We ran HSE06 + spin-orbit coupling on the Ge/In$_x$Ga$_{1-x}$P (x = 0.5625) heterojunction, pseudomorphic on Ge(110) (remark: this method failed a lab check: barrier for electrons) and found that its electron barrier from Ge into In$_{0.5625}$Ga$_{0.4375}$P is 0.178 eV. When Pbam Bi2Al4O9(010) on Fd-3m Si(110) is calculated with r2SCAN+rVV10, the ideal work of separation (W$_{sep}$) is 1.42 J/m^2, the minimum distance across the interface d$_{min}$ is 1.65 angstrom and the interface dipole barrier is -1.99 eV. We ran r2SCAN+rVV10 on F-43m ZnS(110) on R-3c CaCO3(21-34) and found that its ideal work of separation (W$_{sep}$) is 0.500 J/m^2, its minimum distance across the interface d$_{min}$ is 2.02 angstrom and its interface dipole barrier is 1.17 eV. We ran r2SCAN+rVV10 on Ibam SiSe2(010) on C2/m Ga2O3(100) and found that its ideal work of separation (W$_{sep}$) is 0.292 J/m^2, its minimum distance across the interface d$_{min}$ is 3.02 angstrom and its interface dipole barrier is -0.533 eV. We ran r2SCAN+rVV10 on Sr$_3$SiO$_5$ (101) deposited on BiO$_2$ (11$\bar{1}$) and found that its ideal work of separation (W$_{sep}$) is 1.35 J/m^2, its minimum distance across the interface d$_{min}$ is 2.19 angstrom and its interface dipole barrier is -0.152 eV. When the TiO2-ended SrTiO$_3$ (001)–Pb (111) interface is calculated with r2SCAN+rVV10, the interface spacing is 2.76 angstrom. We ran r2SCAN+rVV10 with HSE06 band edges on the CdTe (110)/Bi$_2$MgO$_6$ (100) interface and found that its hole barrier from CdTe into Bi$_2$MgO$_6$ is 0.909 eV and its electron barrier from Bi$_2$MgO$_6$ into CdTe is 1.13 eV. When La$_2$Sn$_2$O$_7$ (100) deposited on KF (100) is calculated with r2SCAN+rVV10, the interface dipole barrier is 1.28 eV. When the ZnSiO$_3$ (100)/TiO$_2$ (101) (P4$_2$/mnm) interface is calculated with r2SCAN+rVV10 with HSE06 band edges, the hole barrier from ZnSiO$_3$ into TiO$_2$ is -1.41 eV and the electron barrier from TiO$_2$ into ZnSiO$_3$ is 0.761 eV. We ran r2SCAN+rVV10 on YGe$_3$ (001) deposited on RbHoSe$_2$ (0001) and found that its minimum distance across the interface d$_{min}$ is 3.66 angstrom and its interface dipole barrier is 2.44 eV. We ran r2SCAN+rVV10 with HSE06 band edges on the ThO$_2$ (110)/Ge (110) interface, lattice match 2 and found that its hole barrier from ThO$_2$ into Ge is -4.15 eV and its electron barrier from Ge into ThO$_2$ is 1.21 eV. We ran r2SCAN+rVV10 with HSE06 band edges on Fm-3m GeTe(100) on P4/nmm PbBrF(001) and found that its hole barrier from GeTe into PbBrF is 3.07 eV and its electron barrier from PbBrF into GeTe is 0.0875 eV. We ran r2SCAN+rVV10 with HSE06 band edges on P63mc BeO(10-10) on P2/c ZnWO4(010) and found that its hole barrier from BeO into ZnWO$_4$ is 0.381 eV and its electron barrier from ZnWO$_4$ into BeO is 5.63 eV. When PtSi (011) deposited on tetragonal GeO$_2$ (100) is calculated with r2SCAN+rVV10 (remark: this method failed a lab check: work of separation), the ideal work of separation (W$_{sep}$) is 1.22 J/m^2. When P63/mmc TlInS2(0001) on I-42d CuInS2(101) is calculated with r2SCAN+rVV10, the ideal work of separation (W$_{sep}$) is 0.443 J/m^2, the minimum distance across the interface d$_{min}$ is 2.90 angstrom and the interface dipole barrier is -1.49 eV. When ZrRu (111) deposited on Cu (111) is calculated with r2SCAN+rVV10, the ideal work of separation (W$_{sep}$) is 3.66 J/m^2, the minimum distance across the interface d$_{min}$ is 2.40 angstrom and the contact potential is -0.849 eV. When NaPd$_4$Cd$_8$(1 0 0) surface (I4/mmm) is calculated with r2SCAN meta-GGA, the surface energy per unit area is 0.83 J/m^2. We ran r2SCAN+rVV10 with HSE06 band edges on I4/m Ti5Te4(110) on I4/mmm CaO2(001) (remark: this method failed a lab check: a barrier's change between two metals on one substrate) and found that its barrier height Φ$_{Bn}$ is 4.33 eV and its barrier height Φ$_{Bp}$ is 0.784 eV. We ran r2SCAN+rVV10 on AuSn$_4$ (010) deposited on Ni$_3$P (110) and found that its ideal work of separation (W$_{sep}$) is 1.71 J/m^2, its minimum distance across the interface d$_{min}$ is 2.54 angstrom and its contact potential is -0.715 eV. We ran r2SCAN+rVV10 on GaSe (0001) (P6$_3$/mmc) deposited on ZnSiN$_2$ (100) and found that its ideal work of separation (W$_{sep}$) is 0.387 J/m^2, its minimum distance across the interface d$_{min}$ is 3.17 angstrom and its interface dipole barrier is -0.259 eV. We ran r2SCAN+rVV10 on monazite-type CaSO4 (P21/c) and found that its DFT (r2SCAN+rVV10) work of adhesion to the silver (111) surface is 0.38 J/m^2, its interface energy with Ag(111) (r2SCAN+rVV10) is 1.31 J/m^2 and its wetting ratio W$_{ad}$/2γ with Ag(111) (r²SCAN+rVV10) is 0.16. We ran r2SCAN meta-GGA on Nd$_2$ScSi$_2$ (P4/mbm) (remark: 4f moments left out) and found that its net spin moment is 0.09 μB per atom. We ran r2SCAN+rVV10 on Li (100) deposited on Pt$_2$B (0001) and found that its ideal work of separation (W$_{sep}$) is 2.95 J/m^2, its minimum distance across the interface d$_{min}$ is 2.57 angstrom and its contact potential is -2.43 eV. We ran HSE06 with r2SCAN's spin-orbit shift on a bilayer with antimonene on top of ZnPS$_3$ and found that its calculated bandgap of ZnPS$_3$ is 3.43 eV and its calculated bandgap of antimonene is 1.47 eV. We ran r2SCAN+rVV10 on ThRh$_3$ (110) deposited on NdPdBi (110) and found that its minimum distance across the interface d$_{min}$ is 2.67 angstrom and its interface dipole barrier is 0.670 eV. We ran r2SCAN+rVV10 with HSE06 band edges on a bilayer with GaS on top of WSi$_2$N$_4$ (remark: this method failed a lab check: barrier for holes) and found that its hole barrier from WSi$_2$N$_4$ into GaS is 1.13 eV. We ran r2SCAN with HSE06 band edges on LaSi on Ge(001) and found that its barrier height Φ$_{Bn}$ is 0.387 eV and its barrier height Φ$_{Bp}$ is 0.266 eV. We ran r2SCAN+rVV10 with HSE06 band edges on the NaTmS$_2$ (0001)/SrIn$_2$O$_4$ (100) interface (remark: 4f levels left out) and found that its hole barrier from NaTmS$_2$ into SrIn$_2$O$_4$ is 1.58 eV and its electron barrier from SrIn$_2$O$_4$ into NaTmS$_2$ is 1.26 eV. We ran r2SCAN+rVV10 on Na (100) deposited on Cu$_3$Sn (001) and found that its ideal work of separation (W$_{sep}$) is 1.32 J/m^2, its minimum distance across the interface d$_{min}$ is 2.82 angstrom and its contact potential is -1.96 eV. When the single-layer BiOCl/Ru (0001) interface is calculated with r2SCAN+rVV10 with HSE06 band edges (remark: this method failed a lab check: a barrier's change between two contacts, against spectra), the barrier height Φ$_{Bp}$ is 3.77 eV. We ran a dielectric-dependent hybrid + spin-orbit coupling on BaSnO3/SrHf0.75Sn0.25O3 on Ba0.5Pb0.5SnO3(001) (remark: this method failed a lab check: barrier for electrons) and found that its electron barrier from BaSnO$_3$ into SrHf$_{0.75}$Sn$_{0.25}$O$_3$ is 3.35 eV. We ran r2SCAN meta-GGA on TiSi on Si (001), with segregated Sc and found that its interfacial energy is 1.21 J/m^2.